Crystal  Case  Theory  Bond length from Mo to the ligand's carboxyl O [Å]  Bond length from Mo to the ligand's amine N [Å]  Bond length from Mo to oxo [Å]  Shortest bond length from Mo to hydroxide [Å]  Longest bond length from Mo to hydroxide [Å]  Bond length from Mo to water [Å]
[MoO(C₂H₄NO₂)(OH)₂(H₂O)] species in an aqueous medium  distorted octahedral, doublet, ligand bound by 1 amine N and 1 carboxyl O; ligand, in any protonation state: glycinate  B3LYP-D4/C-PCM with no outer waters  2.085  2.377  1.698  1.926  1.931  2.220